DFT results

## ScSb$_3$Se$_4$Te$_2$ (space group Pm, no. 6)
DFT (LDA) results
remark: doubtful: it includes the strain energy of another functional's geometry
formation energy from the elements: -0.55 eV per atom

## SnWSe$_4$ (space group P2/m, no. 10)
HISS results
calculated bandgap energy: 0.00 eV

## iron monoaluminide (FeAl) (space group Imma, no. 74), (110) surface plane, film 9.6 angstroms in thickness
DFT-PBEsol results
near-Fermi-level density of states (DOS, window half-width ≈ 0.2 eV): 0.787 states/eV per atom
spin polarisation near the Fermi level: -28.81 %
largest single-site spin moment (m$_{max}$): 2.129 Bohr magnetons

## Mg$_2$TeCl$_2$ (space group R$\bar{3}$m, no. 166)
HSE06+D3(BJ) results
formation energy from the elements: -1.58 eV per atom